Compound & Space group & Theory & Bulk modulus B$_{0}$ [GPa] \\
\hline
CaMg$_{2}$Au$_{8}$ & C2/m & r2SCAN & 105 \\